Calculated properties

Formula	Symmetry	Functional	Remark	Formation energy [eV/atom]
Mo3Fe3AlGe	Pm	DFT-r2SCAN	doubtful: it includes the strain energy of another functional's geometry	0.04
In2GaSe3	P-3m1	PET-OMAD-S (machine-learned potential)	-	-0.42